Calculated properties

An O atom (bonded to 1 In and 2 Ga; 2.74 Å from the defect) at an O vacancy holding two H (charge 0; as two H on metals; the missing O was bonded to 2 In and 1 Ga; nearest metals Ga at 1.8 Å, In at 2.3 Å, In at 2.4 Å, Ga at 3.2 Å and Ga at 3.4 Å) in InGaZnO₄ in a low-density amorphous state at 5.24 g/cm³ was studied in r²SCAN (remark: not checked against measurements; a learned potential made the glass; with the core hole its sign may differ), where its initial-state O 1s binding-energy shift (relative to its element's mean in the defect-free film) equals 0.25 eV and its initial-state O 1s binding-energy shift (relative to the same atom without the defect) equals 0.15 eV.